Computed values

compound	system	method	remark	segregation energy from a substitutional site in bulk Rh (negative if bound) (most stable site) [eV]
In at the coincidence interface of Rh(111) with Ti-terminated TiN(111)	one solute atom per 1.00 nm², matched at 16:13 surface cells, rotated by 13.9°, TiN strained by -0.4% and -0.4%	RPBE	not checked against measurements; an idealized interface, with no sites tried inside the TiN	-0.26